formula & symmetry & case & theory & remark & result \\
\hline
Rb2AgYCl6 & Fm-3m & on the lattice of Rb2AgSbCl6 & PBE0@PBE & - & calculated smallest direct gap 6.594 eV \\
CuO & P4$_2$/mmc & -0.75% biaxial strain in the (001) plane & PBEsol & - & calculated band gap 0.00 eV \\
NaAuSe & Cmme & - & rev-vdW-DF2 & - & hole mass (harmonic mean over directions) 1.003 m_e \\
NbSSe & - & 2D sheet, +1.5% biaxial strain in its plane & PBEsol & - & density of states within about 0.2 eV of the Fermi level 0.921 states/eV per atom; energy relative to the unstrained cell 5.702 meV/atom; mean in-plane stress, positive in tension 1.947 N/m \\
W$_4$S$_3$Se$_5$ & Cm & +1.5% uniaxial strain along [010] & PBE+D3(BJ) & - & lattice constant a 25.65 Å; lattice constant b 3.279 Å; lattice constant c 5.573 Å; density 8.889 g/cm³; mean distance to the nearest neighbour 2.458 Å; shortest distance from Se to its first shell of neighbours 2.523 Å \\
δ3-MoN & - & +2.4% biaxial strain in the (0001) plane & r2SCAN & - & density of states within about 0.4 eV of the Fermi level 0.368 states/eV per atom \\
CdMnS$_2$ & R$\bar{3}$m & - & PBEsol & - & magnetic moment 0.00 μB per atom \\
ZrCrN$_2$ & P4/mmm & - & PBEsol & - & lattice constant a 3.106 Å; lattice constant c 4.348 Å; density 6.777 g/cm³; mean distance to the nearest neighbour 2.174 Å; shortest distance from N to its first shell of neighbours 2.174 Å; longest distance from N to its first shell of neighbours 2.197 Å \\
Cu$_2$CdZnO$_4$ & P4/mmm & - & r2SCAN & - & lowest optical phonon at the zone centre (negative if imaginary) 90.38 cm⁻¹ \\
FePd$_2$Pt & Pmmm & - & r2SCAN & - & magnetic moment 1.05 μB per atom \\
Sn2Ge3 & R-3m & -0.8% biaxial strain in the (0001) plane & PET-OMat-S (machine-learned potential) & - & volume 28.5 Å³ per atom \\
Pt2Mo-type VNi2 & Immm & - & LDA & - & density of states within about 0.2 eV of the Fermi level 0.854 states/eV per atom; mean Fermi velocity 3.508 10⁵ m/s \\
hcp Ta & P63/mmc & - & PBE & - & density of states within about 0.2 eV of the Fermi level 1.294 states/eV per atom; mean Fermi velocity 4.883 10⁵ m/s; energy relative to the P42/mnm structure 277.9 meV/atom \\
Zr$_2$TiGeO$_8$ & Cm & -3.6% biaxial strain in the (010) plane, other dimensions held & r2SCAN & - & mean in-plane stress, positive in tension -17.89 GPa \\
LiCa$_2$Al & Fm$\bar{3}$m & - & PBEsol & - & volume 26.7 Å³ per atom \\
Pb$_3$Zr$_2$HfO$_9$ & Pm & - & MACE-MPA-0 (machine-learned potential) & - & lowest optical phonon at the zone centre (negative if imaginary) -64.90 cm⁻¹ \\
KNaO & F$\bar{4}$3m & at 20 GPa & HSE06@PBE & - & calculated smallest direct gap 5.013 eV \\
Ca$_3$PVO$_7$ & I4mm & - & LDA & doubtful: it includes the strain energy of another functional's geometry & formation energy -2.81 eV per atom \\
AlWN2 & P-3m1 & - & PBE & doubtful: it includes the strain energy of another functional's geometry & formation energy -0.57 eV per atom \\
HfZrTiN$_3$ & P3m1 & +0.75% biaxial strain in the (0001) plane & PBEsol & - & density of states within about 0.2 eV of the Fermi level 0.345 states/eV per atom; energy relative to the unstrained cell 1.650 meV/atom; mean in-plane stress, positive in tension 3.470 GPa \\
Na3As-type Rb$_3$Sb & - & -1.5% uniaxial strain along [1-100] & MACE-MPA-0 (machine-learned potential) & - & energy relative to the unstrained cell 0.353 meV/atom; uniaxial stress, positive in tension -0.153 GPa \\
Pr$_2$O$_3$ & P$\bar{3}$m1 & -1.5% uniaxial strain along [1-100] & PBEsol & - & mean transverse strain 0.650 % \\
TiSnS$_4$ & P3m1 & at 0.5 GPa & PBE+D3(BJ) & - & hole mass (harmonic mean over directions) 0.704 m_e \\
MgCu2-type ScAl$_2$ & - & - & r2SCAN & - & lowest optical phonon at the zone centre (negative if imaginary) 175.3 cm⁻¹ \\